DFT results

Compound; Space group; Case; Theory; Remark; Result
polar orthorhombic (Pca21) HfO2 with Mg on 3.12% of the cation sites and Mo on 3.12% of the cation sites; -; stress-free, one quasi-random Hf30MgMoO64 cell; r²SCAN+rVV10; -; "average Born effective charge of Mg 2.42 e; average Born effective charge of Hf 5.22 e; average Born effective charge of Mo 6.37 e; average Born effective charge of O -2.58 e"
hydroxylated cubic bixbyite In2O3(111) with 3.4 bridging OH groups per nm²; -; "reaction O-Sn(tBu)(NMe2)2* + H2O → O-Sn(tBu)(NMe2)(OH)* + HNMe2 (co-reactant's ligand exchange; following O-H* + Sn(tBu)(NMe2)3 → O-Sn(tBu)(NMe2)2* + HNMe2; the grafted Sn is bonded to one O of the surface), 1.78 nm² cell"; ωB97M-V//r²SCAN+rVV10; not checked against measurements; "adsorption energy of the reactant before it reacts (negative values mean binding) -0.74 eV; energy change on going from the separated reactants to the separated products 0.17 eV; E_rxn at the most stable site found (separated products vs. separated reactants) -0.16 eV; pre-desorption reaction energy, from separated reactants to adsorbed products -0.18 eV; energy of desorption of the gaseous product 0.35 eV"
heavily doped β-Ga2O3 (C2/m) in which As occupies 1.67% of the Ga positions (N_As = 6.3×10²⁰ cm⁻³); -; periodic array of neutral dopants, site beside 6 O, at the undoped r2SCAN lattice, site symmetry m, no spin-orbit coupling; TASK on r²SCAN geometries; "not checked against measurements; another form is close in energy, and other methods may prefer it; one dopant per cell can't show mixed charge states"; number of itinerant carriers in the host bands per dopant 0.00
fluorinated (0001)-oriented alpha-phase Al2O3, fluorine areal density 10.2×10¹⁴ cm⁻²; -; reaction Al(OCH3)* + 2 F* → Al vacancy + AlF2(OCH3)(g) at a top Al atom (originally bonded to 3 F and 3 O), in a rebuilt form of the surface, 1.37 nm² cell; RPBE//r²SCAN+rVV10; "not checked against measurements; the surface has many rebuilt forms, and lower ones may exist"; E_des of the etch product 3.45 eV
SiH3SiH2SiH2 on Si-terminated NbSi2(10-12) with 13.7 preadsorbed Si atoms per nm²; -; 1.53 nm² cell; rev-vdW-DF2; the layer has a lower arrangement that the search missed; "Bader charge on the adsorbate (net) 0.06 e; work function shift upon adsorption -0.18 eV; highest adsorbate normal-mode frequency (harmonic approximation) 2152 1/cm"
ordered Hf0.5Zr0.5O2; No. 7; complex formed by a W-for-Hf substitution and an Y-for-Zr substitution (W_Hf–Y_Zr), polar orthorhombic phase, Hf and Zr in alternate (001) planes, charge -1, spin 1, about C1 symmetry, nucleus: Zr with 7 O at 2.04 to 2.25 Å, 3.44 Å from the atom with the most spin; DD-PBE0 on HSE06 geometries; "hardly checked against measurements for such a metal; the isotropic part lacks core polarization"; axial hyperfine parameter b of ⁹¹Zr (defined by A∥ = a + 2b) -0.34 MHz
amorphous SnO2; -; reaction Sn-O + H2O → Sn-OH + H-O of one molecule with one Sn-O bond, at one 2.05 Å bond picked for a low transition state, with the attacked Sn bonded to 5 O, and the leaving O to 3 Sn at angles of 106° and 126° to the bond, in the product; r²SCAN+rVV10; "a learned potential made the glass; other bonds change too; the attacked bond doesn't fully break"; "q_Bader(attacked Sn) 2.53 e; leaving O Bader charge -1.31 e; q_Bader(O of the molecule) -1.32 e; AIM charge on the hydrogen atom being transferred 0.67 e"
polar orthorhombic HfO2 whose cation sites are 3.12% Al and 3.12% Sc, with 1.56% of the O sites vacant to compensate; -; stress-free, one quasi-random Hf30AlScO63 cell, single domain, axis 1 the long one and 3 along the polarization as counted from fluorite; r2SCAN; not checked against measurements; "piezoelectric modulus d33 -2.3 pm/V; piezoelectric modulus d31 -3.3 pm/V; piezoelectric modulus d32 -1.4 pm/V; piezoelectric modulus d15 -2.5 pm/V; piezoelectric modulus d24 6.3 pm/V; thin-film piezoelectric coefficient d33,f along c, substrate-clamped -3.68 pm/V"
polar orthorhombic (Pca21) Hf0.25Zr0.75O2 with Si on 3.12% of the cation sites; -; stress-free, one quasi-random Zr24Hf7SiO64 cell; HSE06; -; "mean static k value at fixed strain 24.8; static dielectric constant along the long a axis at fixed strain 20.4; κ along b (static, fixed strain) 27.1; εcc(0) at fixed strain, c being the polar axis 26.9"
free-standing wurtzite (P6_3mc) ZnO(0001) slab with 10 cation layers; -; 2×2 cell, with 1 × (O²⁻ added on the positive face and O²⁻ taken off on the negative face) per 36 Å² cell; r²SCAN+rVV10; "not checked against measurements; the relaxation didn't fully converge"; "average M–O_3c bond length on the negative polar face 1.87 Å; average Bader charge of O bonded to 3 cations at the negative polar face -1.20 e"
the gas-phase dissociative ionization e⁻ + Ti(NEt2)4 → Ti(NEt2)3 + NEt2⁺ (rearranged) + 2 e⁻; -; -; B2GP-PLYP-D3(BJ)//ωB97X-D3(BJ); not checked against measurements; thermochemical threshold Eth(0 K) 8.65 eV
HF-mediated scission, with H3O⁺ present, of the Ge-Ge σ bond in GeH(OH)2-GeH3 in water (cluster model of germanium); -; 3 further explicit waters, etchant at 1 mol/L, its parts already together, associative path; ωB97M-V/C-PCM//B3LYP-D4; "this method missed its lab check; in ωB97M-V/SMD it lies below a neighboring minimum, so is no barrier from that side"; first transition-state Gibbs energy referenced to infinitely separated reactants (germanium–fluorine bond formation and 2 hydrogen transfers, 25 °C) 72.9 kJ/mol